## molybdenite (MoS2) [P6_3/mmc], Va_S[0], S-rich case, periodic cell with 24 atoms
PBE results
remark: doubtful: it includes the strain energy of another functional's geometry
formation enthalpy: 2.80 eV

## WNbO4 [P-6m2], Va_O[0] (next to 3 W), pure-element reservoirs, 24-atom supercell
PBE+D3(BJ) results
formation enthalpy: 4.73 eV

## MoZrN2 [P-6m2], Va_Zr[0], pure-element reservoirs, 36-atom supercell
PW91 results
remark: doubtful: it includes the strain energy of another functional's geometry
formation enthalpy: 0.91 eV

## In4BAs2Sb3 [Cm], Va_Sb[0] (next to 4 In), pure-element reservoirs, 30-atom supercell
PBE results
remark: doubtful: it includes the strain energy of another functional's geometry
formation enthalpy: 0.52 eV

## α-rhombohedral B, Li_i[0], pure-element reservoirs, 48-atom supercell
SCAN results
remark: doubtful: it includes the strain energy of another functional's geometry
formation enthalpy: 0.88 eV

## α-PbO2-type ZnF2, Va_Zn[0], F-rich case, periodic cell with 24 atoms
PBEsol results
formation enthalpy: 0.71 eV

## Hf2ZrMoPb2 [C2/m], neutral Zr vacancy, 36-atom cell, from the pure elements
PW91 results
remark: doubtful: it includes the strain energy of another functional's geometry
formation enthalpy: 2.10 eV

## Al6As5Sb [P3m1], Va_As[0] (site 2 of 5), pure-element reservoirs, 36-atom supercell
PET-OMat-S (machine-learned potential) results
formation enthalpy: 3.54 eV

## D022-Ga3Ti [I4/mmm], H_i[0], Ti-rich case, periodic cell with 36 atoms
PBEsol results
formation enthalpy: 0.41 eV

## InAlSc3N5 [Cm], Va_N[0] (site 3 of 5), pure-element reservoirs, 30-atom supercell
MACE-MPA-0+D3(BJ) (machine-learned potential) results
formation enthalpy: 2.92 eV

## AgPt3 [Cmmm], Va_Pt[0] (site 1 of 2), +0.5% biaxial (110) strain, 32-atom supercell, Pt-rich conditions
BLYP results
remark: doubtful: it includes the strain energy of another functional's geometry
formation enthalpy: -0.05 eV

## Ga3In2N5 [C2], Va_N[0] (site 2 of 3), pure-element reservoirs, 30-atom supercell
PBE results
remark: doubtful: it includes the strain energy of another functional's geometry
formation enthalpy: 2.06 eV

## SnSSe [P21/m], neutral Se vacancy, under +1.6% of biaxial strain in the (100) plane ({0001} on the underlying hexagonal axes), 24-atom cell, from the pure elements
SevenNet-0+D3(BJ) (machine-learned potential) results
formation enthalpy: 0.93 eV

## Al2S3 [R-3c], Va_Al[0], S-rich case, periodic cell with 30 atoms
PBEsol results
formation enthalpy: 3.27 eV

## TiSiO4 [P2], Va_O[0] (site 6 of 6), pure-element reservoirs, 36-atom supercell
MACE-MPA-0 (machine-learned potential) results
formation enthalpy: 5.54 eV

## Pt3TeS3Se2 [Cm], Va_Se[0] (site 2 of 2), pure-element reservoirs, 27-atom supercell
PBE+D3(BJ) results
formation enthalpy: 1.82 eV